DFT (r2SCAN) predicts that a free-standing [111] nanowire (d = 0.81 nm) of Ir (Fm-3m) (24 atoms per unit cell) has a share of the bulk's bonds lost in the ideal cut (bonds of up to 3.27 Å) of 33 % and a share of undercoordinated atoms in the ideal cut of 92 %. DFT (r2SCAN) predicts that a free-standing [111] nanowire (d = 1.04 nm) of RhSi (P213) (wire stoichiometry Rh27Si27, 54 atoms in the 1D unit cell) has a share of the bulk's bonds lost in the ideal cut (bonds of up to 2.98 Å) of 25 % and a share of undercoordinated atoms in the ideal cut of 70 %.